Calculated properties

Ag$_2$Se$_2$O$_7$ in C2/m
functional: r2SCAN
effective mass of electrons: 0.43 m₀

RbGdMnTe$_3$ in Cmcm
functional: r²SCAN+rVV10
effective mass of electrons: 4.00 m₀